{"compound": "a-HfO₂ with 6.7 F/nm²", "system": "reaction HfI3* + F* → Hf vacancy + HfFI3(g) at a top Hf atom (originally bonded to 5 F and 1 O), 1.19 nm² cell", "method": "r2SCAN+rVV10", "remark": "not checked against measurements; a state may be metastable; one patch of a glass that a learned potential made; the surface is metastable, as it has a lower form", "desorption energy of the etch product [eV]": 4.05}
{"compound": "amorphous Al2O3 with 7.2 F per nm²", "system": "reaction Al(PMe3)2* + 3 F* → Al vacancy + AlF3(PMe3)2(g) at a top Al atom (originally bonded to 2 O and 2 F), 1.11 nm² cell", "method": "ωB97M-V//r2SCAN+rVV10", "remark": "not checked against measurements; a state may be metastable; crowded by its periodic images; one patch of a glass that a learned potential made; the surface is metastable, as it has a lower form", "desorption energy of the etch product [eV]": 2.89}